First-principles data

When the cyclo-C(CH₂CH₃)CH₂CH₂CH₂CH adsorption structure on Rh(211) is calculated with rev-vdW-DF2 (remark: this method missed its lab check on binding energies), the harmonic Gibbs free energy of adsorption at 10 Pa and 200 °C is -0.72 eV, the harmonic Gibbs free energy of adsorption at 10 Pa and 300 °C is -0.44 eV and the harmonic Gibbs free energy of adsorption at 10 Pa and 400 °C is -0.17 eV.